Simulation summary

Ag2Zn7 [P-31m], neutral H interstitial, 27-atom cell, Zn-rich
functional: GGA-PBEsol
formation enthalpy: 0.9 eV

TiNbO₄ [Pmma, orthorhombic], (100) slab, thickness t = 7.8 Å
functional: HSE06 hybrid DFT
highest spin magnetic moment among all atomic sites: 0.599 μ_B

HgZnSTe [Cm, monoclinic]
functional: N12
V/N: 27 Å^3/atom

PtAg₇ [Fm-3m, cubic]
functional: optB88-vdW
DOS near E_F (about ±0.4 eV): 0.240 states/eV per atom

SmOF [Pnma, orthorhombic], (001) slab, thickness t = 6.8 Å
functional: r2SCAN meta-GGA
remark: doubtful: the cell isn't fully relaxed
net spin moment: 1.7 μB/atom

InAl₃Ga₂PAs₅ [Cm, monoclinic]
functional: GGA-PBEsol
V/N: 23 Å^3/atom

Ca₃Pd₂In₃Ge [P31m, trigonal], neutral Caᵢ defect, vs. pure elements, 27 atoms/cell
functional: vdW-DF2
remark: doubtful: it includes the strain energy of another functional's geometry
formation enthalpy: 4.0 eV

Y₂Pd₂In, (100) slab, approximately 8 Å thick
functional: vdW-DF2
work function: 3.6 eV

Sc2Al3N5 [Imm2], neutral N vacancy (next to 3 Al and 1 Sc), 50-atom cell, from the pure elements
functional: r²SCAN+D3(BJ)-ATM
formation enthalpy: 5.2 eV

Ir₅GaAl₄ [P4/mmm, tetragonal], neutral V_Al defect (site 2 of 2), vs. pure elements, 40 atoms/cell
functional: DFT-LDA
remark: doubtful: it includes the strain energy of another functional's geometry
formation enthalpy: 2.1 eV

Ru₂PtCuAl₂ [P4/mmm, tetragonal], (110) slab, thickness t = 4.3 Å
functional: vdW-DF-cx
remark: doubtful
DOS near E_F (about ±0.2 eV): 0.803 states/eV per atom

CaCu₂O₃ [Pmmn, orthorhombic]
functional: TASK
DOS near E_F (about ±0.4 eV): 0.273 states/eV per atom